DFT results

NaAgB2Se4 [No. 97] / HSE06@PBE / calculated smallest direct gap: 1.996 eV